First-principles data

Sc2ZrRu3Si3 (Amm2) / DFT-r2SCAN / volume 16 Å³ per atom
Mg8Pd2In (C2/m) / DFT-r2SCAN / volume 20 Å³ per atom
Al4 Co1 Gd1 Si2 (P4/mmm) / DFT-r2SCAN / volume 17 Å³ per atom
Ag6 F1 S2 (C2/m) / DFT-r2SCAN / volume 17 Å³ per atom
Ba3Ga2Si3 (Cmcm) / DFT-r2SCAN / volume 28 Å³ per atom
Fe4 Ru1 Sc1 (F$\bar{4}$3m) / DFT-r2SCAN / volume 14 Å³ per atom
Ni2 Y3 Zn9 (Immm) / DFT-r2SCAN / volume 17 Å³ per atom
Pd4Si (P4/nbm) / DFT-r2SCAN / volume 15 Å³ per atom